Simulation summary

Calculations on an isolated Li⁰–Br⁰ atom pair (lowest electronic state found, spin-unrestricted) with scalar-relativistic r2SCAN yield a ⟨S²⟩ at 1.4 Å of 0.00, a ⟨S²⟩ at 1.5 Å of 0.00, a ⟨S²⟩ at 1.6 Å of 0.00 and a ⟨S²⟩ at 1.8 Å of 0.00.

With rev-vdW-DF2, we obtain for the band of the antisymmetric deformation of CH3 bonded to Si (6 modes per cell) at the reacting site after the step SiMe3(NMe2) → SiMe3* + NMe2* on clean monoclinic HfO2(-111) surface (1.3 nm² cell) (remark: not checked against measurements; the product may have lower forms) an out-of-plane IR intensity per cell of 3.3 km/mol.

Calculations on MoO2Br2 adsorbed on bare Cu(111) (0.88 nm² cell) with optB88-vdW//r2SCAN+rVV10 (remark: not checked against measurements) yield an adsorption energy for molecular (undissociated) adsorption, negative if favourable of -1.15 eV.

With r2SCAN+rVV10, we obtain for the etch step (*Ge)3GeCl + HCl(g) → (*Ge)2GeCl2 + *GeH (HCl breaking the Ge-Ge back bond) on Ge(111) with one Cl on each top Ge atom (1.25 nm² cell) a ZPVE correction to the activation barrier from the adsorbed state of -0.06 eV, a zero-point energy correction to the transition-state energy, relative to the separated reactants of -0.04 eV, a ZPE correction to the adsorption energy before reaction of 0.02 eV and a zero-point contribution to the reaction energy, referenced to the separated reactants and taken to the product of 0.06 eV.

With r2SCAN + T-matrix and Boltzmann transport, we obtain for Be on Ga's site in wurtzite GaN in P63mc (charge -1, no free-carrier scattering, 1e20 defects/cm³, averaged over directions) (remark: this method missed its lab check on dopants that give free carriers; the defect's scattering is probably a little low) a phonon thermal conductivity at room temperature with mean free paths limited to 20 nm by boundary scattering of 17.4 W/(m·K), a phonon thermal conductivity at room temperature with mean free paths limited to 100 nm by boundary scattering of 41.6 W/(m·K) and a phonon thermal conductivity at room temperature with mean free paths limited to 1000 nm by boundary scattering of 89.4 W/(m·K).

Calculations on the reaction IrF6(g) + 3/2 CH3OH(g) → Ir(s) + 3/2 CO(g) + 6 HF(g) with RPBE//rev-vdW-DF2 (remark: this method missed its lab check, putting depositions too far uphill) yield a reaction energy (electronic) of -3.82 eV, a Gibbs free energy of reaction at 200 °C and 1 bar partial pressure of each gas of -7.46 eV, a Gibbs free energy of reaction at 300 °C and 1 bar partial pressure of each gas of -8.16 eV and a Gibbs free energy of reaction at 400 °C and 1 bar partial pressure of each gas of -8.85 eV.

With r2SCAN+rVV10, we obtain for the reaction Si-O + HF → Si-F + H-O of one molecule with one Si-O bond in non-crystalline SiO2 of normal mass density from a bond-switching simulation (at one 1.63 Å bond picked as typical, with the attacked Si bonded to 4 O, and the leaving O to 2 Si at an angle of 130° to the bond, in the product) (remark: the glass is a bond-switching model) an atoms-in-molecules (AIM) charge on the Si undergoing attack of 3.28 e, a Bader charge on the leaving O atom of -1.49 e, a Bader charge of the fluorine from the molecule of -0.85 e and a Bader charge on the transferred H atom of 0.67 e.

With DFT-r2SCAN, we obtain for N on O's site in monoclinic ZrO2 in P21/c (threefold O site, charge -1) an on-site spring constant k_min of nitrogen in the most compliant direction of 4.5 eV/Å², a middle eigenvalue of the on-site force-constant matrix of N of 17.7 eV/Å² and an on-site spring constant k_max of nitrogen in the direction of greatest stiffness of 32.7 eV/Å².

With scalar-relativistic MP2, we obtain for an isolated B⁰–Kr⁰ atom pair (lowest electronic state found, classical scattering by the repulsive part of the potential, by centre-of-mass energy) (remark: not checked against measurements) a diffusion cross section at 100 eV of 2.52 Å², a diffusion cross section at 300 eV of 1.32 Å², a diffusion cross section at 1000 eV of 0.569 Å² and a diffusion cross section at 3000 eV of 0.229 Å².

With HSE06 ΔSCF on r2SCAN geometries, we obtain for an O atom (neighbours Ga at 1.80 Å (which has 4 O), Zn at 1.93 Å (5 O), In at 2.10 Å (6 O)) in amorphous InGaZnO4 generated with a cooling rate of 270 K/ps (defect-free, quenched sample 2) (remark: not checked against measurements; a learned potential made the glass) a ΔEB(O 1s) with respect to the pristine-film O average of -0.49 eV.

With HSE06 (relaxed in HSE06), we obtain for interstitial oxygen in amorphous indium zinc oxide (In:Zn = 1:1) (mean over sites) (remark: a learned potential made the glass; not checked against measurements, and a related check on crystals missed; the sites that gave a value needn't be typical) a defect correlation energy U_eff of -0.76 eV.

With rev-vdW-DF2//r2SCAN+rVV10, we obtain for the reaction Ru(EtCp)(NC4H4) → Ru(EtCp)* + NC4H4* (Ru(EtCp)(NC4H4) = (ethylcyclopentadienyl)(pyrrolyl)ruthenium) on bare W(110) surface (1.13 nm² cell) (remark: r2SCAN+rVV10 missed its lab check on barriers; a higher saddle may lie on the way; crowded by its periodic images; the adsorbed molecule has a nearly broken bond) a reaction barrier from the adsorbed state of 1.22 eV.

Calculations on m-phase Hf0.5Zr0.5O2 (P21/c), La dopant at 6.25% of cation sites, O vacancies at 1.56% (charge-compensating) and 3.12% (uncompensated) of O sites (stress-free, one quasi-random Hf15Zr15La2O61 cell) with r2SCAN+rVV10 yield a lattice angle β of 98.3 deg and a V/N_cation of 34.95 Å³.

With r2SCAN+rVV10, we obtain for non-polar orthorhombic (Pbcn) HfO2 with Ba on 3.12% of the cation sites and compensating vacancies on 1.56% of the O sites (clamped to the polar phase's (001) plane at -2% biaxial strain, in its own lowest orientation, one quasi-random Hf31BaO63 cell) (remark: not checked against measurements) a film energy relative to the polar orthorhombic phase (Pca2_1) film of 39.5 meV per formula unit.

With DFT-PBEsol, we obtain for the Al_Hf substitutional defect in the Mo(110)/m-HfO2(010)/Mo(110) heterostructure (2.9 Å from the electrode's outer plane at interface 1, at a site bonded to 1 Mo + 5 O, 9.4×10¹³ per cm²) (remark: one site in one model; includes another atom's leaving its site; not checked against measurements) a ΔEf at the electrode EF, fcc Al and hcp Hf as chemical-potential references of 1.44 eV.

With r2SCAN + T-matrix, we obtain for a strontium atom occupying a silicon lattice site in 4H-silicon carbide (4H polytype, quasi-cubic (k) Si site, charge -2) (remark: not checked against measurements; the defect's scattering is probably a little low; a weak resonance can come from the cell's size) a resonant frequency of phonon–defect scattering of 3.3 THz.

Calculations on the gas-phase dissociative electron attachment e⁻ + HfCl3(NEtMe) → HfCl3⁻ + NEtMe with ωB97M-V//ωB97X-D3(BJ) (remark: not checked against measurements) yield a thermodynamic threshold energy at 0 K of 2.88 eV.

Calculations on AlPdY in #62 (r2SCAN structure, axes b < a < c) with r2SCAN + SOC yield an a-axis ρ₀λ figure of merit in the constant-mean-free-path approximation of 18.6 ×10⁻¹⁶ Ω m², a ρλ along the b axis at constant λ of 16.8 ×10⁻¹⁶ Ω m², a ρ₀λ product along c (constant mean free path approximation) of 26.3 ×10⁻¹⁶ Ω m² and a product of bulk resistivity and electron mean free path ρ0λ (constant λ, conductivity averaged over directions) of 19.8 ×10⁻¹⁶ Ω m².

Calculations on Ni12BaB6 in #166 (r2SCAN structure) with HSE06 + Boltzmann transport with a constant relaxation time (remark: the same calculation in r2SCAN missed its lab check on Hall coefficients for a constant mean free path; a component's sign depends on the scattering that is assumed) yield an ordinary Hall effect (OHE) coefficient in a weak a-axis magnetic field at 295 K (negative for electrons) of -2.04 ×10⁻¹⁰ m³/C, a 295 K low-field ordinary Hall coefficient (B along c, electrons negative, holes positive) of 0.018 ×10⁻¹⁰ m³/C and a 295 K ordinary Hall coeff. (low field, avg. over directions, − for electrons, + for holes) of -1.36 ×10⁻¹⁰ m³/C.

With RPBE//rev-vdW-DF2, we obtain for the elementary step cyclo[C(CC)CCH(O)CHCHCH]* + O* -> cyclo[C(CC)CCH(O)CCHCH]* + OH* on the Mo(111) surface an Ea relative to separately adsorbed reactants of 1.71 eV.

With DFT-r2SCAN, we obtain for an O atom (neighbours Ga at 1.87 Å (which has 4 O), Zn at 1.88 Å (3 O), Zn at 1.91 Å (4 O); 2.86 Å from the defect) at an O vacancy (charge +2; the missing O was bonded to 2 In and 2 Zn; nearest metals In at 2.4 Å, Zn at 2.5 Å, Zn at 2.5 Å, In at 2.7 Å and Zn at 3.0 Å) in amorphous In-Ga-Zn oxide (In:Ga:Zn = 5:1:3) (remark: not checked against measurements; a learned potential made the glass; without the cell's charged background, about 0.2 eV higher per unit of positive charge; with the core hole its sign may differ) an O 1s BE shift (initial state only) vs. mean O BE of the defect-free film of 0.15 eV and an initial-state contribution to the O 1s binding energy shift, referenced to the same atom with no defect present of 0.77 eV.

Calculations on a rearranged form of fluorinated rutile TiO2(110), with terminal F and bridging F, after replacing 3.5 O per nm² by 2 F each (1.15 nm² cell) with HSE06//r2SCAN+rVV10 (remark: a rebuilt layer, which a real surface needn't reach; sensitive to the slab's thickness) yield a ΔE_vac vs. the unmodified surface (referenced to the potential deep in the slab) of 0.33 eV.

Calculations on the surface reaction CCHCHCO_ads → CHCHC_ads + CO_ads over Rh(111) with RPBE//rev-vdW-DF2 yield a reaction barrier measured from the adsorbed reactant of 0.68 eV.

Calculations on the reaction SiCl2CH3* → CH3* + SiCl2* on Si-terminated CoSi2(111) with r2SCAN+rVV10//rev-vdW-DF2 (remark: the same calculation in rev-vdW-DF2 missed its lab check) yield a reaction barrier measured from the adsorbed reactant of 0.79 eV.

With r2SCAN+rVV10 with PBEsol's Born charges and ε∞, we obtain for anatase-phase TiO2 with 1 Ca substituted for Ti and 1 O atom removed in a cell of 8 formula units (lowest arrangement found, stress-free, space group Cm, the ideal anatase cell's axes a ≤ b, single domain at 0 K and fixed strain) (remark: this method missed its lab check; the anatase cell is probably only metastable; the cell is polar, so this may be a frozen ferroelectric's response) a dielectric constant along a between fields of ±1 MV/cm of 54.6, an induced polarization along the a axis at E = 1 MV/cm of 4.75 μC cm⁻² and an ESD at 1 MV/cm along a of 2.29 J/cm³.

Calculations on an O atom (bonded to 1 Ga and 2 Zn; 2.95 Å from the defect) at interstitial H (charge -1; as H on metal; nearest metals Zn at 1.6 Å, Zn at 1.8 Å, Zn at 1.9 Å, Zn at 3.3 Å and Zn at 3.4 Å) in amorphous Ga-Zn-O with Ga:Zn = 1:5 with DFT-r2SCAN (remark: not checked against measurements; a learned potential made the glass; usually not the lowest form at this charge; without the cell's charged background, about 0.2 eV higher per unit of positive charge; with the core hole its sign may differ) yield an O 1s BE shift (initial state only) vs. mean O BE of the defect-free film of -0.48 eV and an initial-state contribution to the O 1s binding energy shift, referenced to the same atom with no defect present of -0.09 eV.

With optB88-vdW//r2SCAN+rVV10, we obtain for the reaction Ru(tmm)(CO)3 → Ru(tmm)(CO)2* + CO* (Ru(tmm)(CO)3 = tricarbonyl(trimethylenemethane)ruthenium) at a full inhibitor layer of methanethiol (bound by MeSH → CH3S* + ½ H2; 6.2 per nm²), less one molecule per cell, on clean (100) surface of TiN (1.78 nm² cell) (remark: not checked against measurements; other bonds change too) a ΔEr for forming the adsorbed products from the non-interacting reactants of 0.64 eV.

With LAK on r2SCAN geometries, we obtain for an In atom (bonded to 5 O and 1 H; to 6 O without the defect; 1.99 Å from the defect) at an O vacancy holding two H (charge 0; as two H on metals; the missing O was bonded to 1 In and 3 Zn; nearest metals Zn at 1.9 Å, Zn at 2.1 Å, Zn at 2.2 Å, In at 2.3 Å and Zn at 3.0 Å) in amorphous In-Zn-O with In:Zn = 1:3 (remark: such values missed their lab check, which had only other elements; a learned potential made the glass) a nuclear quadrupole interaction constant C_Q(¹¹⁵In) of -149 MHz.

Calculations on a Ga atom (bonded to 4 O; 3.35 Å from the defect) at an O vacancy (charge +2; the missing O was bonded to 1 Ga and 2 Zn; nearest metals Zn at 2.4 Å, Zn at 2.6 Å, Ga at 2.8 Å, Ga at 3.4 Å and Ga at 3.4 Å) in amorphous 1:3:2 indium-gallium-zinc oxide with HSE06 on r2SCAN geometries (remark: such values missed their lab check; a learned potential made the glass) yield a C_Q(⁷¹Ga) of 10.2 MHz.

Calculations on a vacancy of O in wurtzite BeO in P63mc (in its lowest form at each charge) with DFT-HSE06 (remark: not checked against measurements) yield a variation in defect formation energy with Fermi level at the top of the valence band, charge state +1, isotropic volume change of -1.5% of 33 meV, a variation in defect formation energy with Fermi level at the top of the valence band, charge state +1, isotropic volume change of +1.5% of -40 meV, a change in defect formation energy at -2% biaxial strain in the (001) plane for charge state +1, with the Fermi level at the VBM of 69 meV, a change in defect formation energy at +2% biaxial strain in the (001) plane for charge state +1, with the Fermi level at the VBM of -19 meV, a ΔE^f (q = +1, EF = Ev, σ ∥ [100], ε = -1%) of 10 meV and a ΔE^f (q = +1, EF = Ev, σ ∥ [100], ε = +1%) of 0 meV.

Calculations on Al-doped monoclinic Hf0.5Zr0.5O2 (P21/c) with Al on 12.5% of cation sites and charge-compensating vacancies on 3.12% of O sites (stress-free, one quasi-random Hf14Zr14Al4O62 cell) with DFT-HSE06 (remark: not checked against measurements) yield a calculated band gap Eg (counting any defect levels) of 5.47 eV.

With DD-PBE0, we obtain for interstitial oxygen in amorphous gallium zinc oxide (Ga:Zn = 1:1) (at a site where it rests at charge 0 as a peroxide ion, with O bonded to Ga at 1.88 Å, Zn at 1.99 Å, and O bonded to Zn at 1.98 Å, Zn at 1.98 Å) (remark: a learned potential made the glass; not checked against measurements, and a related check on crystals missed; a single hole may be bound too weakly; one site in one model) a (1-/0) defect level below the bottom of the conduction band of 1.16 eV, a (2-/1-) defect level below the bottom of the conduction band of 1.85 eV, a (1-/0) defect level above the top of the valence band of 2.65 eV and a (2-/1-) defect level above the top of the valence band of 1.96 eV.